low-cristobalite SiO2(101) with 4.9 single silanol groups per square nanometre, reaction O-Sb(NMe2)2* + H2O → O-Sb(NMe2)(OH)* + HNMe2 (co-reactant's ligand exchange; following O-H* + Sb(NMe2)3 → O-Sb(NMe2)2* + HNMe2; the grafted Sb is bonded to one O of the surface), 1.63 nm² slab cell by ωB97M-V//r2SCAN+rVV10 (remark: not checked against measurements) -> E_ads of the unreacted molecule (negative = bound) -0.64 eV
Ge(100)-(2×1), with one Br on each dimer atom, etch step (*Ge)2GeBr2 + H2O(g) → (*Ge)GeBr2(OH) + *GeH (H2O breaking the Ge-Ge back bond; once the site has reacted with 1 Br2), 1.28 nm² cell by HSE06-D3(BJ)//r2SCAN+rVV10 with a ωB97M-V cluster correction (remark: not checked against measurements; includes the strain of a crowded layer; one ligand starts as a bridge to another atom) -> adsorption energy ΔE_ads of the unreacted species (more negative = more strongly bound) -0.26 eV
Si(100)-(2×1), with one H on each dimer atom, reaction Si-H* + BCl3 → Si-Cl* + BHCl2 (ligand's swap with surface hydrogen), 1.18 nm² cell by HSE06-D3(BJ)//r2SCAN+rVV10 with a CCSD(T) cluster correction (remark: not checked against measurements) -> binding energy of the reactant to the surface (negative if bound) -0.33 eV, E(separated products) − E(separated reactants) -0.26 eV, energy of the adsorbed products relative to the separated reactants, prior to desorption -0.40 eV, energy of desorption of the volatile reaction product 0.14 eV
five-coordinate site of α-AlF3(01-12), ligand transfer F* + AlH(CH3)2 → H* + AlF(CH3)2, which hands H to a top Al atom (originally bonded to 5 F), lateral cell area of 1.92 nm² by HSE06-D3(BJ)//r2SCAN+rVV10 (remark: not checked against measurements) -> adsorption energy E_ads prior to reaction, with negative values for exothermic adsorption -2.47 eV, E_rxn, isolated reactants to isolated products 0.32 eV, ΔE_rxn (separated reactants → adsorbed products, before desorption) -2.10 eV, energy to desorb the gaseous product 2.42 eV